Simulation summary

Within HSE06 on r2SCAN geometries, a Ga atom (bonded to 4 O at 1.82 to 1.86 Å) in InGaZnO₄ in the amorphous state (defect-free, quenched sample 3) (remark: such values missed their lab check; a learned potential made the glass; the sign means little, as η is near 1) is found to have a ⁷¹Ga C_Q of -14.5 MHz.